DFT results

OH-terminated α-cristobalite SiO<sub>2</sub>(101) with 4.9 single Si-OH groups per nm², band of the Si-O stretch of OH bonded to Si (mixed with the motion of the slab's own bonds; one mode per cell) at the reacting site after the step O-H* + Ru(EtCp)(dmpd) → O-Ru(EtCp)* + Hdmpd (dmpd = 2,4-dimethylpentadienyl), 1.6 nm² supercell; r²SCAN+rVV10 (remark: such values missed their lab check in r2SCAN+rVV10; the product may have lower forms); harmonic wavenumber 927 cm-1; harmonic wavenumber with D in place of H 927 cm-1
amorphous Si2N2O with 1.7 NH2, 3.4 OH and 3.4 NH per nm², reaction PH3 → PH2* + H* (with the H going to the surface's N or O, opening one of the surface's Si-N bonds), 1.18 nm² cell, gas at 10 Pa; transition-state theory on optB88-vdW//r²SCAN+rVV10 (remark: r2SCAN+rVV10 missed its lab check on sticking probabilities; its edge-sharing tetrahedra may be unusually reactive; one patch of a glass that a learned potential made; the slab has a lower form); Arrhenius activation energy of the reaction from the adsorbed state (250 °C) 1.90 eV; log10 of the rate constant of the reaction from the adsorbed state in s⁻¹ (250 °C) -7.1; log10 of the reverse rate constant in s⁻¹ (250 °C) -0.1; log10 of the forward rate per site in s⁻¹, ignoring the reverse reaction (250 °C) -14.3